hexagonal RbMnCl3 (space group P63/mmc) by r2SCAN+U -> formation energy per atom -1.92 eV/atom; vs experiment: formation enthalpy -224.7 kcal/mol (hexagonal, hexagonal BaTiO3 type, 298 K, solution calorimetry)
FrScS2 (space group C2/c) by r2SCAN -> formation energy per atom -1.83 eV/atom